First-principles data

| formula | case | functional | remark | ¹⁷O C_Q [MHz] |
|---|---|---|---|---|
| low-density a-InGaZnO<sub>4</sub> (ρ = 5.53 g/cm³) | O atom (bonded to 1 In and 2 Ga; 3.30 Å from the defect) at interstitial H (charge +1; as a hydroxyl; nearest metals Zn at 2.4 Å, Zn at 2.4 Å, Zn at 2.4 Å, Ga at 2.4 Å and In at 2.7 Å) | LAK on r2SCAN geometries | such values missed their lab check; a learned potential made the glass | 4.85 |